Computed values

Task: estimate the spin-polarized r2SCAN+rVV10 on geometries relaxed without spin result for (001)-oriented polar orthorhombic ZrO$_{2}$ (space group Pca2_1) between short-circuited (110)-oriented tungsten electrodes (8 cation planes thick, bcc W strained to fit the film, abrupt single-domain model, polarization counted from cubic fluorite, with 1 O removed for each outermost cation at its top interface, at the top electrode) (remark: the same calculation in r2SCAN+rVV10 missed its lab check; includes any change in the interface's bonding).
Answer: ferroelectric modulation of the electron barrier height (polarisation away from minus towards the electrode) 0.79 eV

Task: estimate the LDA on r2SCAN+rVV10 geometries result for a shorted capacitor of wurtzite Al0.67Sc0.33N (0001) between Pt(111) electrodes (8 cation planes thick, ordered alloy with zigzag chains of the rarer cation, fcc Pt strained to fit the film, abrupt single-domain model, with Al in place of the metal of the electrode's first plane at its top interface, at the bottom electrode) (remark: the same calculation in r2SCAN+rVV10 missed its lab check; an electrode reconstructed; includes any change in the interface's bonding).
Answer: ferroelectric modulation of the electron barrier height (polarisation away from minus towards the electrode) -0.38 eV